Formula & Symmetry & Functional & Remark & Excess enthalpy over a mechanical mixture of F-43m GaP and F-43m GaN [meV atom⁻¹] \\
\hline
Ga4PN3 & P-43m, #215 & PET-MAD-S 1.6 (machine-learned potential) & - & 210.2 \\
Ga4P3N & P-43m, #215 & PBE & doubtful: it includes the strain energy of another functional's geometry & 141.7 \\